Calculated properties

compound; system; theory; remark; net spin on the atom (in its Voronoi cell) [electrons]
baddeleyite-type hafnium dioxide; beryllium substitutional on hafnium, charge -1, spin 1/2, about C1 symmetry, nucleus: Hf with 7 O at 2.03 to 2.20 Å, 2.19 Å from the atom with the most spin; PBEsol on HSE06 geometries; this charge is never the stable one; -0.009